Compound & Space group & Theory & Remark & Formation energy referenced to the P-3m1 phases of RhNi3Se8 and RhMn3Se8 [meV atom⁻¹] & VRH Poisson's ratio \\
\hline
RhMn2NiSe8 & C2/m & rVV10 & not the ground state & 13.53 & 0.325 \\